First-principles data

Task: estimate the r2SCAN on HSE06 geometries result for a pair made of a C atom occupying an O lattice site and a Ti atom occupying a Hf lattice site in monoclinic HfO$_2$ (charge +1, spin 1/2, on the O site with 3 Hf at a mean 2.08 Å, about C1 symmetry, nucleus: Hf with 7 O at 2.02 to 2.34 Å, 3.12 Å from the atom with the most spin) (remark: this charge is never the stable one).
Answer: atomic spin population (Voronoi partitioning) 0.016 electrons

Q: What does HSE06 give for a Tc atom occupying a Zr lattice site in monoclinic ZrO$_2$ (charge -3, spin 1, about C1 symmetry, nucleus: Zr with 7 O at 2.13 to 2.30 Å and 1 Tc at 2.71 Å, 2.71 Å from the atom with the most spin) (remark: this charge is never the stable one; the ground state is unsure)?
A: The atomic spin population (Voronoi partitioning) is -0.090 electrons, the s-projected spin magnetization within the atom's PAW sphere is -0.009 electrons, the p-orbital spin population in the atom's PAW sphere is -0.001 electrons and the d-projected spin magnetization within the atom's PAW sphere is -0.066 electrons.

Task: estimate the PBEsol on HSE06 geometries result for a pair made of Pt on a lattice site and Se on a lattice site in diamond cubic Si [Fd$\bar{3}$m] (charge +1, spin 1/2, about C1 symmetry, nucleus: Si with 4 Si at 2.35 to 2.38 Å, 3.85 Å from the atom with the most spin) (remark: sensitive to the k-mesh).
Answer: atomic spin population (Voronoi partitioning) 0.023 electrons

Q: What does r2SCAN on HSE06 geometries give for a pair made of a Si antisite on the C site and an interstitial O atom in 4H-SiC (4H polytype, charge -1, spin 1/2, on the hexagonal site of C, about Cs symmetry, nucleus: C with 4 Si at 1.86 to 1.91 Å, 4.25 Å from the atom with the most spin) (remark: this charge is never the stable one)?
A: The atomic spin population (Voronoi partitioning) is 0.019 electrons.

Q: What does PBEsol on HSE06 geometries give for a pair made of an Al atom occupying a Zr lattice site and a W atom occupying a Hf lattice site in ordered Hf$_{0.5}$Zr$_{0.5}$O$_2$ [Pc] (polar orthorhombic phase, Hf and Zr in alternate (001) planes, charge +2, spin 1/2, about C1 symmetry, nucleus: W with 7 O at 1.83 to 2.20 Å, part of the defect, 3.27 Å from the atom with the most spin)?
A: The atomic spin population (Voronoi partitioning) is -0.001 electrons.